Calculations on an O atom (bonded to 2 In, 1 Ga and 1 Zn at 1.93 to 2.21 Å) in non-crystalline In–Ga–Zn oxide with [In]:[Ga]:[Zn] = 2:3:1 (defect-free, quenched sample 5) with r2SCAN (remark: such values missed their lab check; a learned potential made the glass) yield a C_Q (e²qQ/h) of ¹⁷O of -2.12 MHz and an EFG asymmetry parameter η of 0.78.
Calculations on an O atom (bonded to 1 In and 2 Ga at 1.86 to 2.05 Å) in amorphous In-Ga-Zn oxide (In:Ga:Zn = 3:1:1) (defect-free, quenched sample 7) with HSE06 on r2SCAN geometries (remark: such values missed their lab check; a learned potential made the glass) yield a C_Q (e²qQ/h) of ¹⁷O of 6.23 MHz.